Calculations on Sr2MgHfO5(110) in No. 46 with DFT (r2SCAN) yield a surface formation energy of 1.2 J/m2.

Calculations on the (11-1) surface of Zr10C9 in C2/c with DFT (r2SCAN) yield a surface formation energy of 2.2 J/m2.

With r2SCAN+rVV10, we obtain for Mg5Bi2Te2(001) in No. 137 (remark: may be polar) a surface formation energy of 1.1 J/m2.

With DFT (r2SCAN), we obtain for Hg2CdZnS4(001) in No. 25 (remark: may be polar) a surface formation energy of 1.4 J/m2.